{"compound": "surface decomposition of CH₃CCHCCH₃* to CH₃CCHCCH₂* + H* on the Al termination of θ-CuAl₂(001)", "method": "optB88-vdW//rev-vdW-DF2", "remark": "the same calculation in rev-vdW-DF2 missed its lab check", "activation energy (E_a) relative to the adsorbed reactant state [eV]": 1.17}
{"compound": "Nb segregated to the coincidence interface between Mo(110) and TiN(001)", "system": "one impurity atom per 0.84 nm², near-coincidence match of 12:10 surface cells, in-plane rotation 26.2°, misfit accommodated by straining TiN -1.9% and -4.1%", "method": "r2SCAN", "remark": "this method missed its lab check; an idealized interface, with no sites tried inside the TiN; may not be fully relaxed; the fracture surfaces are metastable", "Δ(2γ_int) per solute atom in the Rice-Wang model, solute on the TiN fracture surface (negative = embrittling) [eV]": 4.51, "change in work of separation per unit area, solute on the TiN fracture surface [J/m2]": 0.86}
{"compound": "MeOH adsorbed on amorphous HfO2 with 6.7 F per nm²", "system": "molecular adsorbate, areal density 0.84 nm⁻²", "method": "r²SCAN+rVV10", "remark": "not checked against measurements; one small patch, and a learned potential made the glass; the surface is metastable, as it has a lower form; a bond of the surface opens", "adsorption energy E_ads (negative = exothermic) [eV]": -1.52}
{"compound": "Al", "space_group": "Fm-3m", "system": "Zn on Al's site", "method": "r2SCAN", "remark": "the same calculation in PBEsol missed its lab check", "triply degenerate eigenvalue of the elastic dipole tensor (> 0 for dilatation of the crystal) [eV]": -0.7}
{"compound": "amorphous Si3N4 with 4.3 NH2 and 4.3 NH per nm²", "system": "reaction NH2* + AcOH → OAc* + NH3 (AcOH = acetic acid), 1.16 nm² cell", "method": "r²SCAN+rVV10", "remark": "its edge-sharing tetrahedra may be unusually reactive; one patch of a glass that a learned potential made; the slab has a lower form", "bond distance of the new Si-O bond in the final state [Å]": 1.69}
{"compound": "SiGe (F-43m) with Ga replacing 0.926% of the Ge atoms (2.2×10²⁰ cm⁻³)", "system": "ordered alloy, neutral dopants in a periodic supercell, undoped r2SCAN lattice parameters, without SOC", "method": "r2SCAN", "remark": "the same calculation in HSE06 missed its lab check", "hole optical mass [m_0]": 0.290, "unscreened plasma frequency [eV]": 1.02}
{"compound": "Sc:Hf₀.₅Zr₀.₅O₂ in the antipolar Pbca phase, 6.25 cation% Sc, with compensating V_O on 1.56% of O sites", "system": "in-plane lattice fixed to the polar phase's (001) plane at +1% biaxial strain, most stable orientation of this phase, one Hf₁₅Zr₁₅Sc₂O₆₃ special quasirandom structure", "method": "HSE06 on r²SCAN+rVV10 geometries", "remark": "not checked against measurements", "calculated energy band gap (counting any defect levels) [eV]": 5.14}
{"compound": "anatase (titania)", "system": "P atom occupying an O lattice site (PO)", "method": "r²SCAN with HSE06 band edges", "remark": "an unsure finite-size correction; the host's gap is unsure; this method missed its lab check", "(+7/+5) transition level above the valence band [eV]": 3.05, "(+7/+5) transition level below the conduction band [eV]": 0.58}
{"compound": "YAG (Y3Al5O12)", "space_group": "Ia-3d", "system": "Ru on Al's site, on the 16a site with 6 O neighbours at a mean 1.92 Å", "method": "DD-RSH-CAM", "d_min(Ru–O), q = 0 [Å]": 2.03, "off-center distance of the Ru dopant, charge state 0 [Å]": 0.00, "d_min(Ru–O), q = -1 [Å]": 2.12, "off-center distance of the Ru dopant, charge state -1 [Å]": 0.00}
{"compound": "isolated K⁰–Y⁰ atom pair", "system": "lowest state found, classical two-body scattering using the repulsive portion of V(R), COM collision energy", "method": "scalar-relativistic Hartree-Fock", "remark": "not checked against measurements", "diffusion cross-section Q⁽¹⁾ at E = 100 eV [Å²]": 4.58, "diffusion cross-section Q⁽¹⁾ at E = 300 eV [Å²]": 2.60, "diffusion cross-section Q⁽¹⁾ at E = 1000 eV [Å²]": 1.26, "diffusion cross-section Q⁽¹⁾ at E = 3000 eV [Å²]": 0.600}
{"compound": "amorphous Ga2O3", "system": "O atom (bonded to 4 Ga; to 3 Ga without the defect; 2.88 Å from the defect) at an O vacancy (charge +2; the missing O was bonded to 3 Ga; nearest metals Ga at 2.3 Å, Ga at 2.4 Å, Ga at 2.7 Å, Ga at 3.0 Å and Ga at 3.3 Å)", "method": "HSE06 on r²SCAN geometries", "remark": "such values missed their lab check; a learned potential made the glass; the sign means little, as η is near 1", "electric quadrupole coupling constant C_Q of the O-17 nucleus [MHz]": 2.24}
{"compound": "monoclinic ZrO2", "space_group": "P21/c", "system": "Sr on Zr's site next to interstitial H, charge -1, C1 symmetry, atom: the defect's H, with 1 O and 2 Zr as neighbours", "method": "r2SCAN", "remark": "the structure may be metastable in r2SCAN", "Einstein frequency along the stiffest axis (all other atoms fixed) [cm^-1]": 3344, "Einstein wavenumber along the intermediate principal axis (all other atoms fixed) [cm^-1]": 1085, "Einstein wavenumber along the softest principal axis (all other atoms fixed) [cm^-1]": 538}
{"compound": "gaseous IrOBr4", "system": "name: tetrabromooxoiridium", "method": "ωB97M-V//ωB97X-D3(BJ)", "remark": "not checked against measurements; spin-contaminated; lacks the spin-orbit correction", "ionization energy without geometry relaxation [eV]": 9.94}
{"compound": "gas-phase ion-pair formation e⁻ + HfCl3(OtBu) → HfCl2(OtBu)⁺ + Cl⁻ + e⁻", "method": "ωB97M-V//ωB97X-D3(BJ)", "remark": "not checked against measurements", "thermodynamic threshold energy at 0 K [eV]": 8.66}
{"compound": "amorphous HfSiO₄ network", "system": "reaction Hf-O + NH3 → Hf-NH2 + H-O of one molecule with one Hf-O bond, one representative bond of length 2.11 Å between the attacked Hf (bound to 6 O) and the departing O (bound to 1 Si and 2 Hf, at 92° and 135° to the bond)", "method": "PBE0-D3(BJ) on r²SCAN+rVV10 geometries", "remark": "barely checked against measurements; a learned potential made the glass; other bonds change too; probably about 0.2 eV too low, to judge by coupled cluster on molecules; the search is unsure in glasses with a metal; the attacked bond doesn't fully break", "transition-state energy relative to the gas-phase molecule and pristine glass [eV]": 1.58, "energy barrier relative to the most stable pre-reaction complex at the bond [eV]": 1.98}
{"compound": "extra Al atom in H-free amorphous silicon oxycarbide with 9% C", "system": "q = +1 e, Fermi level in mid-gap, arithmetic mean over the global-minimum sites of the cells", "method": "r²SCAN+rVV10 on r²SCAN geometries", "remark": "not checked against measurements; the glass is a bond-switching model; the glass settled further in some cells", "heat of solution relative to bulk Al [eV]": 0.46, "formation energy with μ_Al set to the energy of an isolated Al atom [eV]": -3.28}
{"compound": "tungsten disilicide", "system": "[11̄1] step on the (110) surface, C11b structure, unreconstructed, one layer high, from the vicinal (3 2 -1) surface with terraces 9.8 Å wide, third lowest-energy edge termination in PBEsol at midway chemical potentials, whose least coordinated atom is W with 5 neighbours, with 1 fewer Si atom per period than the crystal and its terraces would have, for the Si atom with 7 neighbours within 3.13 Å", "method": "PBEsol", "z − z_bulk (z along the outward normal of the vicinal surface) [Å]": -0.03, "average bond length change relative to bulk [%]": -0.1}
{"compound": "amorphous In-Ga-Zn oxide (In:Ga:Zn = 3:1:1)", "system": "In atom (with a share of the trapped electrons; neighbours O at 2.06, 2.07, 2.18 and 2.18 Å; nearest metal In at 2.72 Å; 2.48 Å from the defect) at interstitial H (charge -1; as a hydroxyl; nearest metals Ga at 2.3 Å, In at 2.5 Å, In at 2.5 Å, In at 2.8 Å and Ga at 2.9 Å)", "method": "HSE06 ΔSCF on r²SCAN geometries", "remark": "not checked against measurements; a learned potential made the glass; it may ionize in a larger cell; metals trap two of the electrons, and in HSE06 such forms are almost never as stable as charge +1; includes a lasting rearrangement of the glass; without the cell's charged background, about 0.2 eV higher per unit of positive charge", "In 3d chemical shift in binding energy, referenced to the average of all In sites in the defect-free film [eV]": -0.69}
{"compound": "amorphous indium-zinc oxide (1:3 In:Zn)", "system": "Zn atom (bonded to 4 O; 2.64 Å from the defect) at an O vacancy (charge +2; the missing O was bonded to 2 In and 2 Zn; nearest metals Zn at 1.8 Å, Zn at 2.4 Å, In at 2.6 Å, Zn at 2.6 Å and In at 2.7 Å)", "method": "r2SCAN", "remark": "not checked against measurements; a learned potential made the glass; without the cell's charged background, about 0.2 eV higher per unit of positive charge; with the core hole its sign may differ", "Zn 1s BE shift (initial state only) vs. mean Zn BE of the defect-free film [eV]": 0.37, "Zn 1s binding energy shift without final-state effects, relative to the same atom in the absence of the defect [eV]": 0.32}
{"compound": "B33 PtZr", "system": "r2SCAN cell and atomic positions, with b > c > a", "method": "r²SCAN+SOC", "remark": "the lattice has imaginary phonons at 295 K in one or more functionals", "ballistic-limit conductance per cross-sectional area, current crossing the (001) plane [×10¹⁵ S/m²]": 0.329, "ballistic-limit conductance per cross-sectional area, current crossing the (100) plane [×10¹⁵ S/m²]": 0.474, "ballistic-limit conductance per cross-sectional area, current crossing the (010) plane [×10¹⁵ S/m²]": 0.321, "ballistic-limit conductance per cross-sectional area, current crossing the (110) plane [×10¹⁵ S/m²]": 0.463, "ballistic-limit conductance per cross-sectional area, current crossing the (101) plane [×10¹⁵ S/m²]": 0.450, "ballistic-limit conductance per cross-sectional area, current crossing the (011) plane [×10¹⁵ S/m²]": 0.321}
{"compound": "TS1 for W-O cleavage of WO₂(OH)-OWO₂OH (WO₃ cluster model) by aqueous F⁻", "system": "3 further explicit waters, etchant at 1 mol/L, a path on which the metal first binds the new group; at this point: W-F forms and H transfer", "method": "ωB97M-V/SMD//B3LYP-D4", "WBI of the W–O bond to the leaving group": 0.74, "net atomic charge of the tungsten centre from intrinsic atomic orbitals [e]": 2.10, "leaving O atom charge (IAO) [e]": -0.85, "Wiberg bond order of the W–F bond being formed": 0.18}
{"compound": "metathesis reaction Si(OCH₃)₄ + SiH₂Cl₂ → SiCl(OCH₃)₃ + SiH₂ClOCH₃ in the gas phase", "method": "ωB97X-D3(BJ)", "entropy change from separated reactants to the transition state on the singlet potential energy surface at 298 K and 1 bar [J/(mol K)]": -207.0, "ZPE correction to the singlet barrier height measured from the isolated reactants [kJ/mol]": 7.9}
{"compound": "isolated Ne⁰–Sb⁰ atom pair", "system": "lowest-energy state found, zero impact parameter, as a function of c.m. collision energy", "method": "scalar-relativistic MP2", "remark": "not checked against measurements", "apsis of the collision at 1000 eV [Å]": 0.500, "apsis of the collision at 3000 eV [Å]": 0.331}
{"compound": "gaseous TaH2F3", "system": "name: trifluorodihydridotantalum", "method": "ωB97M-V//ωB97X-D3(BJ)", "contribution of tantalum 5d atomic orbitals to the molecular orbital holding the excess electron in the relaxed anion [%]": 77, "contribution of hydrogen 1s atomic orbitals to the molecular orbital holding the excess electron in the relaxed anion [%]": 8, "contribution of tantalum 6s atomic orbitals to the molecular orbital holding the excess electron in the relaxed anion [%]": 7, "proportion of the additional electron's orbital in the relaxed negative ion not described by the free atoms' occupied shells [%]": 4, "excess-electron orbital RMS radius (optimised anion) [Å]": 1.5}